DFT results

Sn2GeTe3 (space group P-3m1), under biaxial strain of +2% in the (11-20) plane; r²SCAN; V/N: 31.3 Å^3/atom
Pt5W2Ta3 (space group P4/mmm), under biaxial strain of -2.25% in the (001) plane; PBE; V/N: 15.6 Å^3/atom